DFT results

Task: estimate the r2SCAN meta-GGA result for Na_Ca in Zn4MgCaAs4 [P2/m] (1 of 4 replaced).
Answer: ΔE_sub 1.85 eV